| Compound | Symmetry | System | Method | Result |
|---|---|---|---|---|
| LaPtBN | No. 129 | - | MACE-MPA-0 (machine-learned potential) | lowest optical phonon at the zone centre (negative if imaginary) 68.75 cm⁻¹ |
| MgAg2SiTe4 | No. 121 | -1% (100) biaxial strain | SG4 | volume 30.1 Å³ per atom |
| ZrOHI | No. 166 | at p = 4 GPa | LDA (VWN) | calculated smallest direct gap 2.281 eV |
| CsCl-type H4NF | - | under +4.5% shear between [110] and [001] | SCAN0 | calculated band gap 10.12 eV |
| Na4RaP2 | No. 166 | - | PBEsol | volume 25.7 Å³ per atom |
| KCaSb | No. 129 | - | DD-RSH-CAM | calculated smallest direct gap 2.531 eV |
| Ta2Nb2CN | Pm | - | r2SCAN | density of states within about 0.2 eV of the Fermi level 0.394 states/eV per atom; Drude plasma energy (mean over directions) 5.304 eV; resistivity times mean free path, ρλ (mean over directions) 11.03 10⁻¹⁶ Ω m² |
| MgCdZn4Te6 | No. 156 | - | SevenNet-0 (machine-learned potential) | bulk modulus 40 GPa |